* H-exposed Si(001) with incorporated Al at Δμ_H = −0.7 eV: VASP (PBE) surface free energy 0.988 J m⁻², surface stress (mean) 0.485 N/m, absolute chemical potential offset from the nearest phase boundary 0.25 eV, E_seg -0.666 eV